Relaxed structures from a DFT study of these cases:
- P on Si's site with added H near the interface of SiO2 on Si(001) (model 3)
- P on Si's site near the interface of SiO2 on Si(001) (model 3)

They can include metastable forms and reference structures, such as a clean host or a free molecule. Learned potentials proposed many of the starting structures, and made any amorphous part.

A periodic cell (H7O69PSi132, charge +1, net moment 1 μB), relaxed in r2SCAN:
209
Lattice="10.8886 0 0 0 10.8886 0 0.5359 0.1607 30.0152" pbc="T T T"
O 2.805 8.207 0.143
O 8.314 2.719 0.237
Si 4.391 4.115 0.622
Si 1.649 7.115 0.588
Si 3.928 9.328 0.609
Si 1.28 1.303 0.704
Si 9.135 9.111 0.734
Si 7.245 1.574 0.759
Si 9.426 3.792 0.818
Si 7.444 7.394 0.756
Si 2.81 5.424 1.834
Si 5.57 8.226 1.932
Si 2.828 0.052 1.954
Si 5.671 2.785 2.046
Si 8.314 5.536 1.956
Si 0.086 8.221 1.958
Si 8.296 10.859 2.086
Si 0.038 2.637 2.165
Si 4.21 6.781 3.248
Si 4.221 1.404 3.317
Si 1.48 4.107 3.312
Si 1.449 9.588 3.332
Si 6.972 4.186 3.388
Si 9.706 6.807 3.366
Si 6.833 9.585 3.398
Si 9.623 1.286 3.507
Si 2.844 8.174 4.623
Si 2.849 2.758 4.681
Si 8.284 2.761 4.744
Si 0.154 5.453 4.727
Si 5.546 5.493 4.713
Si 8.272 8.187 4.68
Si 5.525 0.062 4.755
Si 0.139 10.867 4.805
Si 1.496 1.396 6.082
Si 6.907 1.419 6.097
Si 4.195 4.119 6.067
Si 9.668 4.098 6.088
Si 1.509 6.839 6.054
Si 6.918 6.85 6.073
Si 4.164 9.541 6.05
Si 9.622 9.516 6.101
Si 8.279 0.039 7.437
Si 5.552 2.775 7.441
Si 2.844 5.481 7.44
Si 8.287 5.469 7.417
Si 5.548 8.218 7.429
Si 11.012 8.168 7.43
Si 2.83 10.905 7.434
Si 11.015 2.736 7.452
Si 4.188 1.404 8.771
Si 9.652 1.374 8.822
Si 1.474 4.109 8.799
Si 6.934 4.119 8.798
Si 4.204 6.848 8.806
Si 9.65 6.813 8.786
Si 1.464 9.544 8.798
Si 6.896 9.596 8.798
Si 2.839 2.745 10.146
Si 8.282 8.206 10.097
Si 5.532 0.089 10.157
Si 8.285 2.753 10.17
Si 5.583 5.486 10.153
Si 10.993 5.451 10.162
Si 2.83 8.203 10.172
Si 11.011 10.893 10.184
Si 1.508 1.377 11.522
Si 6.894 1.436 11.548
Si 4.191 4.14 11.493
Si 1.473 6.796 11.514
Si 6.932 6.881 11.491
Si 9.608 9.523 11.506
Si 4.177 9.622 11.511
Si 9.653 4.086 11.555
Si 10.937 8.096 12.842
Si 5.57 8.274 12.811
Si 8.204 10.87 12.838
Si 11.056 2.726 12.878
Si 5.504 2.817 12.921
Si 2.867 5.469 12.894
Si 8.304 5.532 12.867
Si 2.848 10.94 12.953
Si 9.65 1.284 14.088
P 6.696 4.465 14.081
Si 4.21 6.969 14.162
Si 1.421 9.438 14.152
Si 1.567 4.044 14.259
Si 6.901 9.529 14.279
Si 4.248 1.411 14.389
Si 9.661 6.769 14.367
H 7.643 3.498 15.149
Si 10.901 10.742 15.432
Si 11.118 5.37 15.639
Si 5.689 5.872 15.59
Si 2.792 8.2 15.554
Si 8.284 8.185 15.658
Si 5.62 10.908 15.712
Si 8.658 2.446 15.807
Si 3.083 2.937 15.75
O 1.096 0.888 16.104
Si 4.255 4.596 16.812
Si 1.826 6.543 16.925
Si 4.014 9.643 16.902
Si 10.278 3.636 16.963
Si 9.446 9.701 16.963
Si 7.312 1.035 17.07
Si 0.952 1.957 17.315
O 2.486 2.508 17.272
Si 6.935 7.108 17.255
O 3.072 5.582 17.398
O 8.324 10.736 17.585
H 3.123 10.568 17.655
O 5.131 3.982 18.028
O 10.103 8.927 18.24
O 6.78 1.923 18.328
H 9.868 3.992 18.331
O 1.139 7.112 18.282
Si 5.378 8.517 18.385
O 0.417 1.122 18.589
Si 6.348 3.379 18.895
O 7.614 4.405 18.9
O 9.581 6.403 18.956
Si 10.674 7.612 19.005
Si 8.011 5.977 19.14
O 5.997 9.795 19.226
O 4.761 7.494 19.515
Si 10.96 1.164 20.173
O 5.795 3.187 20.378
O 9.359 1.09 20.478
O 11.065 8.062 20.502
O 4.715 0.794 20.724
O 0.664 2.554 20.708
O 7.714 6.293 20.711
Si 5.666 10.382 20.714
O 0.736 10.71 20.799
O 3.242 2.911 21.032
Si 4.55 7.65 21.128
Si 4.722 2.334 21.235
O 1.591 4.927 21.417
Si 10.96 9.377 21.448
O 7.063 10.828 21.361
O 3.031 7.23 21.474
O 4.898 9.192 21.511
Si 8.619 0.195 21.629
Si 1.777 3.308 21.601
O 9.377 9.653 21.678
O 5.52 6.675 21.962
Si 7.008 6.093 22.171
Si 2.344 6.036 22.328
O 6.984 4.536 22.627
O 5.239 2.49 22.761
O 0.813 9.115 22.846
O 8.765 0.945 23.041
O 1.52 2.798 23.105
O 3.506 5.217 23.103
O 7.711 6.95 23.35
O 1.376 6.645 23.461
Si 6.221 3.476 23.601
H 1.962 3.22 23.85
Si 0.676 7.995 24.003
O 10.027 7.662 24.257
O 7.238 2.548 24.44
Si 8.115 1.189 24.495
Si 3.938 5.101 24.65
O 5.35 4.327 24.668
Si 8.574 7.183 24.703
O 7.205 10.786 24.906
O 2.752 4.206 25.31
O 4.069 6.56 25.318
O 1.334 8.534 25.356
O 9.345 1.412 25.519
O 8.675 5.777 25.517
O 7.969 8.35 25.659
O 5.452 8.819 25.708
H 2.805 10.547 25.815
Si 6.898 9.543 25.911
O 0.765 2.694 26.157
Si 4.564 7.649 26.415
Si 2.149 9.401 26.451
Si 10.168 2.223 26.641
Si 2.044 3.565 26.615
O 9.352 3.587 26.986
Si 8.964 5.165 26.99
O 3.275 8.384 27.067
O 3.128 2.608 27.33
O 5.3 4.148 27.419
O 6.94 10.173 27.413
O 5.43 6.827 27.521
O 1.649 4.779 27.598
O 1.129 9.953 27.585
O 5.387 1.442 27.727
O 10.192 6.016 27.656
O 10.37 1.183 27.875
O 7.619 5.341 27.863
Si 4.578 2.811 28.007
Si 6.032 5.437 28.102
Si 6.16 0.223 28.476
Si 0.579 5.533 28.54
Si 11.034 10.763 28.579
O 9.916 9.741 29.174
O 1.363 6.741 29.276
H 7.69 7.318 29.339
O 5.099 10.188 29.285
O 7.215 0.919 29.48
O 4.418 3.102 29.597
O 10.901 4.465 29.606
H 2.328 2.398 29.714
O 5.752 5.363 29.706
O 0.942 0.339 29.906

A periodic cell (H7O69PSi132, charge +2), relaxed in r2SCAN:
209
Lattice="10.8886 0 0 0 10.8886 0 0.5359 0.1607 30.0152" pbc="T T T"
O 2.815 8.194 0.147
O 8.322 2.708 0.237
Si 4.4 4.105 0.614
Si 1.66 7.102 0.589
Si 3.933 9.317 0.612
Si 1.286 1.287 0.699
Si 9.14 9.097 0.731
Si 7.252 1.564 0.756
Si 9.436 3.777 0.817
Si 7.451 7.377 0.753
Si 2.821 5.411 1.831
Si 5.579 8.211 1.928
Si 2.832 0.038 1.955
Si 5.678 2.772 2.041
Si 8.324 5.521 1.954
Si 0.092 8.208 1.954
Si 8.303 10.845 2.082
Si 0.048 2.622 2.162
Si 4.221 6.764 3.244
Si 4.23 1.389 3.313
Si 1.491 4.091 3.305
Si 1.457 9.571 3.33
Si 6.984 4.167 3.385
Si 9.716 6.793 3.362
Si 6.842 9.569 3.393
Si 9.633 1.269 3.501
Si 2.854 8.156 4.617
Si 2.857 2.743 4.674
Si 8.296 2.741 4.742
Si 0.165 5.437 4.721
Si 5.557 5.475 4.707
Si 8.281 8.172 4.673
Si 5.534 0.044 4.75
Si 0.146 10.851 4.801
Si 1.521 6.82 6.049
Si 4.173 9.521 6.045
Si 1.505 1.381 6.073
Si 6.919 1.397 6.093
Si 4.207 4.101 6.059
Si 9.685 4.079 6.083
Si 6.93 6.831 6.064
Si 9.63 9.499 6.093
Si 5.562 2.754 7.432
Si 8.299 5.448 7.405
Si 2.86 5.463 7.433
Si 0.132 8.151 7.417
Si 5.558 8.192 7.421
Si 2.836 10.887 7.421
Si 8.288 10.903 7.436
Si 0.145 2.721 7.451
Si 4.2 1.379 8.758
Si 9.659 1.362 8.811
Si 1.507 4.087 8.799
Si 6.942 4.103 8.786
Si 4.217 6.827 8.805
Si 9.665 6.791 8.77
Si 1.47 9.528 8.784
Si 6.908 9.56 8.794
Si 11.019 5.438 10.139
Si 8.289 8.159 10.095
Si 5.533 10.942 10.14
Si 2.881 2.725 10.153
Si 8.287 2.739 10.159
Si 5.595 5.46 10.153
Si 2.838 8.192 10.156
Si 11.016 10.878 10.167
Si 1.53 1.352 11.5
Si 6.887 1.405 11.52
Si 4.246 4.103 11.525
Si 9.671 4.082 11.52
Si 1.497 6.781 11.497
Si 6.944 6.836 11.509
Si 9.615 9.496 11.477
Si 4.186 9.595 11.509
Si 11.074 2.72 12.825
Si 10.952 8.091 12.808
Si 5.572 8.238 12.809
Si 8.188 10.835 12.793
Si 2.894 5.451 12.871
Si 8.339 5.496 12.88
Si 2.859 10.927 12.945
Si 5.563 2.767 12.97
Si 9.609 1.304 13.999
Si 1.413 9.441 14.123
Si 1.554 4.057 14.211
Si 4.271 6.887 14.17
P 6.966 4.228 14.268
Si 9.673 6.799 14.341
Si 6.89 9.516 14.272
Si 4.202 1.424 14.421
Si 8.48 2.844 15.343
Si 10.87 10.77 15.39
Si 2.771 8.129 15.501
Si 11.112 5.39 15.591
Si 5.763 5.77 15.633
Si 8.268 8.185 15.65
Si 5.473 10.791 15.701
Si 3.003 2.976 15.756
O 1.053 0.91 16.084
H 7.424 1.959 16.067
Si 10.099 3.677 16.805
Si 4.234 4.582 16.838
Si 1.806 6.529 16.92
Si 3.9 9.548 16.927
Si 9.432 9.725 16.916
Si 6.994 0.81 17.262
Si 0.795 2 17.255
O 2.291 2.642 17.253
Si 6.933 7.114 17.262
O 3.081 5.614 17.409
O 8.353 10.874 17.472
H 3.011 10.504 17.644
O 5.059 3.907 18.059
H 9.596 4.039 18.133
O 1.095 7.156 18.236
O 10.037 8.963 18.222
O 6.782 1.937 18.372
Si 5.36 8.515 18.381
O 11.159 1.196 18.542
Si 6.305 3.403 18.942
O 7.551 4.441 18.904
O 9.56 6.425 18.958
Si 10.64 7.65 18.987
Si 7.989 6.006 19.166
O 5.959 9.875 19.151
O 4.83 7.493 19.54
Si 10.913 1.23 20.15
O 5.781 3.209 20.424
O 9.324 1.168 20.499
O 11.054 8.119 20.466
O 0.662 2.614 20.641
O 4.691 0.831 20.706
O 7.703 6.3 20.734
Si 5.648 10.426 20.686
O 0.705 10.767 20.74
O 3.223 2.94 21.061
Si 4.573 7.666 21.149
Si 4.694 2.355 21.273
O 7.055 10.865 21.299
O 1.585 4.977 21.387
Si 10.948 9.434 21.417
O 3.047 7.256 21.456
O 4.907 9.224 21.473
Si 8.598 0.241 21.633
Si 1.744 3.359 21.584
O 9.364 9.704 21.647
O 5.534 6.716 22.011
Si 7.014 6.104 22.21
Si 2.337 6.074 22.316
O 6.966 4.544 22.65
O 5.226 2.486 22.789
O 0.807 9.173 22.806
O 8.714 0.965 23.053
O 1.428 2.849 23.074
O 3.483 5.242 23.098
O 1.362 6.705 23.425
O 7.75 6.957 23.36
Si 6.202 3.485 23.632
H 1.864 3.245 23.838
Si 0.686 8.063 23.98
O 10.041 7.74 24.27
Si 8.086 1.196 24.523
O 7.213 2.559 24.476
O 5.319 4.346 24.673
Si 3.903 5.113 24.651
Si 8.605 7.208 24.719
O 7.182 10.786 24.916
O 2.718 4.202 25.289
O 4.032 6.567 25.325
O 1.385 8.611 25.304
O 9.328 1.411 25.53
O 8.729 5.796 25.514
O 7.965 8.354 25.672
O 5.443 8.808 25.707
Si 6.884 9.538 25.921
H 2.849 10.597 25.873
O 0.758 2.676 26.155
Si 4.546 7.648 26.422
Si 2.167 9.438 26.456
Si 10.16 2.221 26.649
Si 2.035 3.555 26.607
O 9.357 3.594 26.987
Si 8.976 5.174 26.992
O 3.266 8.395 27.076
O 3.131 2.608 27.314
O 5.304 4.14 27.414
O 6.932 10.164 27.421
O 5.412 6.819 27.522
O 1.644 4.769 27.589
O 1.113 9.958 27.571
O 5.386 1.435 27.725
O 10.193 6.019 27.681
O 7.615 5.354 27.836
O 10.359 1.185 27.886
Si 4.578 2.807 28
Si 6.03 5.434 28.094
Si 6.156 0.22 28.481
Si 0.586 5.523 28.546
Si 11.026 10.76 28.578
O 9.914 9.732 29.173
O 1.379 6.726 29.279
H 7.699 7.299 29.337
O 5.096 10.187 29.292
O 7.216 0.913 29.48
O 4.416 3.098 29.591
O 10.917 4.449 29.611
H 2.338 2.379 29.709
O 5.765 5.351 29.701
O 0.941 0.326 29.906

A periodic cell (H7O69PSi132, charge +1, net moment 1 μB), relaxed in r2SCAN:
209
Lattice="10.8886 0 0 0 10.8886 0 0.5359 0.1607 30.0152" pbc="T T T"
O 2.815 8.192 0.15
O 8.322 2.705 0.241
Si 4.401 4.107 0.624
Si 1.66 7.1 0.598
Si 3.934 9.314 0.62
Si 1.288 1.285 0.708
Si 9.142 9.097 0.74
Si 7.251 1.563 0.765
Si 9.437 3.775 0.825
Si 7.454 7.376 0.763
Si 2.822 5.41 1.841
Si 5.58 8.21 1.937
Si 2.833 0.035 1.964
Si 5.678 2.772 2.05
Si 8.326 5.518 1.964
Si 0.094 8.207 1.964
Si 8.302 10.844 2.09
Si 0.048 2.618 2.169
Si 4.23 1.387 3.323
Si 1.492 4.088 3.315
Si 4.223 6.763 3.255
Si 1.458 9.568 3.341
Si 6.985 4.165 3.396
Si 9.717 6.79 3.372
Si 6.843 9.567 3.403
Si 9.634 1.266 3.511
Si 2.855 8.153 4.63
Si 2.859 2.74 4.686
Si 0.166 5.433 4.731
Si 5.558 5.473 4.718
Si 8.282 8.169 4.685
Si 5.535 0.043 4.76
Si 8.298 2.737 4.752
Si 0.147 10.848 4.812
Si 1.507 1.378 6.086
Si 6.921 1.393 6.104
Si 4.208 4.099 6.072
Si 9.687 4.074 6.093
Si 1.521 6.816 6.061
Si 6.931 6.828 6.077
Si 4.176 9.519 6.057
Si 9.632 9.496 6.107
Si 5.567 2.752 7.443
Si 8.301 5.443 7.417
Si 2.859 5.46 7.447
Si 11.02 8.144 7.431
Si 5.56 8.191 7.434
Si 2.84 10.885 7.435
Si 8.289 10.899 7.45
Si 0.146 2.718 7.463
Si 4.208 1.377 8.769
Si 9.66 1.36 8.825
Si 1.505 4.083 8.815
Si 6.946 4.099 8.801
Si 4.217 6.826 8.818
Si 9.668 6.779 8.785
Si 1.472 9.525 8.794
Si 6.912 9.553 8.81
Si 8.289 8.145 10.107
Si 5.542 0.054 10.153
Si 2.889 2.725 10.16
Si 8.293 2.737 10.175
Si 11.013 5.424 10.163
Si 5.597 5.46 10.162
Si 2.837 8.188 10.17
Si 11.021 10.875 10.176
Si 1.54 1.351 11.501
Si 6.889 1.41 11.537
Si 4.251 4.101 11.533
Si 1.495 6.774 11.512
Si 6.942 6.828 11.527
Si 9.62 9.483 11.477
Si 4.184 9.601 11.513
Si 9.664 4.072 11.556
Si 11.08 2.701 12.833
Si 10.952 8.088 12.821
Si 5.564 8.237 12.802
Si 8.199 10.819 12.782
Si 2.901 5.452 12.881
Si 8.316 5.473 12.908
Si 2.86 10.928 12.946
Si 5.571 2.781 12.972
Si 9.663 1.225 13.99
Si 1.431 9.429 14.129
Si 1.56 4.052 14.217
Si 4.258 6.912 14.179
P 6.953 4.221 14.302
Si 9.663 6.792 14.343
Si 6.888 9.511 14.257
Si 4.205 1.433 14.405
Si 8.611 2.873 15.183
Si 10.896 10.728 15.384
Si 2.789 8.152 15.501
Si 11.121 5.403 15.587
Si 5.729 5.818 15.619
Si 8.259 8.187 15.647
Si 5.493 10.813 15.673
Si 3.024 2.982 15.761
H 7.537 1.979 15.981
O 1.054 0.896 16.083
Si 10.122 3.668 16.764
Si 4.224 4.624 16.84
Si 1.801 6.557 16.902
Si 3.93 9.576 16.915
Si 9.424 9.735 16.899
Si 7.065 0.919 17.111
Si 0.804 2 17.24
O 2.313 2.618 17.251
Si 6.913 7.127 17.258
O 3.042 5.616 17.425
O 8.365 10.915 17.424
H 3.04 10.534 17.629
O 5.047 3.98 18.086
H 9.525 3.998 18.063
O 1.077 7.201 18.208
O 9.991 8.985 18.238
O 6.784 1.991 18.267
Si 5.362 8.524 18.385
O 11.165 1.204 18.539
Si 6.306 3.417 18.908
O 7.552 4.455 18.928
O 9.557 6.429 18.95
Si 10.62 7.667 18.967
Si 7.981 6.024 19.151
O 5.964 9.846 19.199
O 4.792 7.5 19.535
Si 10.904 1.227 20.138
O 5.803 3.145 20.392
O 9.314 1.163 20.494
O 11.042 8.115 20.456
O 4.663 0.797 20.735
O 0.652 2.602 20.659
O 7.707 6.329 20.729
Si 5.642 10.405 20.709
O 0.693 10.764 20.737
O 3.23 2.944 21.028
Si 4.559 7.658 21.143
Si 4.695 2.338 21.248
O 7.036 10.877 21.338
O 1.579 4.965 21.391
Si 10.934 9.429 21.402
O 3.032 7.255 21.468
O 4.911 9.201 21.512
Si 8.59 0.238 21.629
Si 1.755 3.346 21.573
O 9.35 9.698 21.641
O 5.514 6.684 21.992
Si 7.006 6.104 22.189
Si 2.323 6.068 22.316
O 6.973 4.54 22.628
O 5.212 2.499 22.771
O 0.793 9.167 22.797
O 8.733 0.955 23.056
O 1.474 2.831 23.072
O 3.468 5.239 23.104
O 1.342 6.694 23.425
O 7.716 6.952 23.366
Si 6.2 3.487 23.606
H 1.919 3.237 23.825
Si 0.667 8.057 23.967
O 10.019 7.739 24.253
Si 8.087 1.196 24.513
O 7.208 2.555 24.452
Si 3.909 5.111 24.647
O 5.328 4.35 24.658
Si 8.586 7.206 24.711
O 7.182 10.789 24.919
O 2.732 4.199 25.3
O 4.038 6.566 25.322
O 1.36 8.602 25.299
O 9.319 1.422 25.531
O 8.727 5.799 25.515
O 7.955 8.352 25.673
O 5.436 8.816 25.718
Si 6.881 9.542 25.923
H 2.831 10.586 25.858
O 0.756 2.68 26.161
Si 4.54 7.649 26.422
Si 2.148 9.429 26.445
Si 2.034 3.557 26.612
Si 10.156 2.225 26.651
O 9.354 3.599 26.991
Si 8.973 5.179 26.993
O 3.25 8.389 27.065
O 3.126 2.608 27.326
O 5.3 4.141 27.415
O 6.931 10.168 27.423
O 5.4 6.821 27.527
O 1.639 4.774 27.589
O 1.101 9.956 27.563
O 5.381 1.435 27.732
O 10.189 6.022 27.687
O 7.608 5.36 27.833
O 10.352 1.185 27.884
Si 4.575 2.808 28.007
Si 6.024 5.436 28.097
Si 6.154 0.22 28.487
Si 0.583 5.523 28.552
Si 11.024 10.761 28.578
O 9.914 9.735 29.18
O 1.377 6.724 29.286
H 7.703 7.299 29.345
O 5.096 10.184 29.297
O 7.214 0.916 29.483
O 4.419 3.1 29.596
O 10.913 4.446 29.612
H 2.346 2.382 29.725
O 5.763 5.351 29.703
O 0.951 0.33 29.895

A periodic cell (H7O69PSi132), relaxed in r2SCAN:
209
Lattice="10.8886 0 0 0 10.8886 0 0.5359 0.1607 30.0152" pbc="T T T"
O 2.812 8.197 0.144
O 8.32 2.71 0.238
Si 4.4 4.11 0.625
Si 1.657 7.105 0.597
Si 3.933 9.319 0.617
Si 1.287 1.294 0.708
Si 9.143 9.104 0.739
Si 7.25 1.567 0.766
Si 9.433 3.78 0.826
Si 7.452 7.385 0.761
Si 2.818 5.415 1.84
Si 5.577 8.216 1.937
Si 2.833 0.042 1.961
Si 5.678 2.777 2.05
Si 8.323 5.526 1.961
Si 0.093 8.212 1.964
Si 8.302 10.851 2.091
Si 0.043 2.623 2.17
Si 4.228 1.393 3.322
Si 1.488 4.093 3.316
Si 4.219 6.769 3.256
Si 1.457 9.576 3.34
Si 6.983 4.172 3.394
Si 9.714 6.797 3.372
Si 6.841 9.573 3.404
Si 9.629 1.274 3.515
Si 2.852 8.162 4.631
Si 2.856 2.746 4.687
Si 0.163 5.441 4.732
Si 5.556 5.478 4.718
Si 8.28 8.175 4.686
Si 5.532 0.05 4.76
Si 8.291 2.748 4.756
Si 0.146 10.855 4.811
Si 1.504 1.384 6.088
Si 6.914 1.403 6.108
Si 4.207 4.105 6.072
Si 9.68 4.086 6.096
Si 1.518 6.826 6.062
Si 6.928 6.833 6.077
Si 4.173 9.528 6.059
Si 9.63 9.504 6.106
Si 2.858 5.468 7.444
Si 8.297 5.456 7.425
Si 5.558 8.198 7.432
Si 11.018 8.157 7.436
Si 2.837 10.893 7.441
Si 8.286 10.909 7.447
Si 0.138 2.724 7.46
Si 5.558 2.758 7.452
Si 4.193 1.387 8.785
Si 9.658 1.364 8.827
Si 1.496 4.094 8.803
Si 6.943 4.105 8.805
Si 4.214 6.834 8.815
Si 9.66 6.803 8.795
Si 1.469 9.535 8.805
Si 6.907 9.566 8.804
Si 8.289 8.184 10.12
Si 5.54 0.056 10.154
Si 2.85 2.733 10.166
Si 8.293 2.739 10.18
Si 11.016 5.439 10.155
Si 5.592 5.47 10.161
Si 2.837 8.193 10.177
Si 11.015 10.883 10.191
Si 1.499 1.373 11.538
Si 6.901 1.393 11.538
Si 4.223 4.113 11.512
Si 9.681 4.081 11.542
Si 1.492 6.78 11.518
Si 6.946 6.848 11.514
Si 9.613 9.518 11.518
Si 4.186 9.601 11.523
Si 10.945 8.084 12.834
Si 5.58 8.248 12.822
Si 11.025 2.703 12.9
Si 5.554 2.785 12.923
Si 2.896 5.457 12.894
Si 8.315 5.478 12.872
Si 2.852 10.941 12.95
Si 8.24 10.89 12.86
Si 1.399 9.462 14.133
Si 9.484 1.456 14.182
Si 1.565 4.047 14.237
P 6.945 4.186 14.187
Si 4.277 6.902 14.191
Si 6.9 9.535 14.271
Si 4.238 1.416 14.393
Si 9.659 6.769 14.356
Si 10.834 10.811 15.367
Si 2.805 8.191 15.515
Si 11.118 5.37 15.619
Si 5.79 5.715 15.583
Si 8.266 8.184 15.66
Si 5.606 10.907 15.709
Si 8.211 2.919 15.809
Si 3.059 2.956 15.764
O 1.081 0.87 16.089
H 7.385 3.951 16.652
Si 4.265 4.593 16.847
Si 10.168 3.643 16.879
Si 1.822 6.558 16.886
Si 4.012 9.622 16.888
Si 9.421 9.754 16.914
Si 7.266 1.146 17.021
Si 6.933 7.055 17.244
Si 0.86 1.975 17.254
O 2.382 2.563 17.261
O 3.086 5.623 17.374
O 8.354 10.883 17.469
H 3.116 10.537 17.649
O 5.07 4.022 18.136
O 1.109 7.168 18.22
O 10.046 8.982 18.224
H 9.906 4.081 18.267
O 6.735 1.924 18.364
Si 5.381 8.486 18.363
O 0.356 1.166 18.562
Si 6.332 3.394 18.927
O 9.573 6.44 18.968
Si 10.651 7.661 18.959
O 7.604 4.41 19.053
Si 8.008 5.989 19.167
O 6 9.765 19.219
O 4.759 7.475 19.509
Si 10.925 1.193 20.143
O 5.779 3.164 20.415
O 9.33 1.106 20.476
O 11.076 8.105 20.456
O 4.7 0.767 20.739
O 0.632 2.574 20.699
O 7.729 6.36 20.742
Si 5.662 10.361 20.698
O 0.72 10.748 20.778
O 3.217 2.872 21.07
Si 4.549 7.635 21.116
Si 4.707 2.307 21.251
O 1.591 4.927 21.398
Si 10.961 9.404 21.414
O 7.052 10.814 21.362
O 3.025 7.229 21.469
O 4.903 9.172 21.509
Si 8.605 0.198 21.619
Si 1.75 3.307 21.596
O 9.379 9.666 21.671
O 5.501 6.653 21.966
Si 7.001 6.1 22.174
Si 2.332 6.036 22.313
O 6.985 4.537 22.626
O 5.225 2.475 22.782
O 0.816 9.127 22.814
O 8.748 0.945 23.038
O 1.457 2.828 23.108
O 3.483 5.214 23.103
O 1.354 6.649 23.438
O 7.675 6.951 23.38
Si 6.214 3.476 23.593
H 1.93 3.233 23.842
Si 0.666 8.009 23.968
O 10.013 7.69 24.229
O 7.232 2.554 24.445
Si 8.107 1.194 24.492
Si 3.932 5.102 24.642
O 5.347 4.335 24.659
Si 8.573 7.194 24.702
O 7.201 10.79 24.917
O 2.754 4.206 25.317
O 4.064 6.562 25.309
O 1.327 8.54 25.327
O 9.341 1.417 25.514
O 8.706 5.79 25.518
O 7.975 8.354 25.673
O 5.454 8.818 25.715
H 2.8 10.548 25.803
Si 6.899 9.544 25.918
O 0.766 2.689 26.161
Si 4.557 7.647 26.409
Si 2.138 9.399 26.43
Si 10.166 2.222 26.638
Si 2.046 3.561 26.617
O 9.356 3.59 26.986
Si 8.972 5.17 26.99
O 3.263 8.384 27.051
O 3.129 2.603 27.333
O 5.303 4.14 27.416
O 6.941 10.169 27.421
O 5.415 6.82 27.52
O 1.649 4.774 27.6
O 1.115 9.949 27.562
O 5.387 1.435 27.729
O 10.194 6.014 27.674
O 7.616 5.346 27.846
O 10.364 1.179 27.871
Si 4.581 2.806 28.008
Si 6.03 5.434 28.097
Si 6.161 0.219 28.484
Si 0.583 5.524 28.55
Si 11.035 10.76 28.571
O 9.923 9.738 29.177
O 1.371 6.731 29.284
H 7.7 7.309 29.343
O 5.1 10.183 29.291
O 7.216 0.917 29.483
O 4.426 3.099 29.597
O 10.909 4.45 29.61
H 2.341 2.398 29.73
O 5.759 5.356 29.702
O 0.96 0.337 29.886
